Calculated properties

Fr4 P2 Zn1 (R3̄m) by DFT (PBEsol) -> bulk modulus 15 GPa
Ni6FeIr (P-3m1) by DFT (PBEsol) -> formation energy -0.01 eV/atom
C₁₀H₄N₄S₄ (P2₁/c) by r2SCAN+D3(BJ) -> formation energy 0.09 eV/atom
O1 Se1 Sn1 (P3₁), under biaxial strain of -1% in the (0001) plane by DFT (r2SCAN) -> mean atomic volume 25.0 Å³/atom
C3H9ClSi (P21/m), +1.8% shear strain between [001] and [010] by r2SCAN+D3(BJ) -> strain energy Es 0.038 meV atom⁻¹, shearing stress (τ) 0.064 GPa
TiNbZn4 (F-43m) by HSE12 -> calculated band gap 0.00 eV
N5 O1 Ta6 (I4/mmm) by optB86b-vdW (remark: doubtful: it includes the strain energy of another functional's geometry) -> formation energy -1.15 eV/atom
In3 La2 Se6 Y1 (C2/m) by SevenNet-0 (machine-learned potential) -> modulus of rigidity (Hill average) 14.55 GPa, Hill-averaged Young's modulus 37.87 GPa, Poisson's ratio νH in the Hill approximation 0.301, polycrystalline P-wave velocity 3.096 km/s, transverse wave speed cT in a polycrystalline solid 1.651 km/s, elastic Debye temperature θD 175.3 K